Calculated properties

A surface O atom (bonded to H and 3 Hf; 1.1 Å below the adsorbate-free surface's top heavy atom) beside intact adsorbed acetylacetone (enol) on hydroxylated monoclinic HfO2(-111), with 2.3 terminal OH and 2.3 bridging OH per nm² (coverage 0.76 per nm²) was studied in PBEsol ΔSCF on r²SCAN+rVV10 geometries (remark: its lab check passed, but had no case like this; at best metastable, as a reacted form is lower; a bond of the surface opens), where its O 1s binding energy (referenced to the vacuum level of the adsorbate-free surface, calibrated to one measured line) equals 537.34 eV and its O 1s core-level shift with respect to the substrate line equals 2.00 eV.